compound & symmetry & functional & mean distance from the Ta site to its 7 nearest neighbours [Å] \\
\hline
Hf$_2$TaTiSi$_4$ & Pm & DFT (PBEsol) & 2.687 \\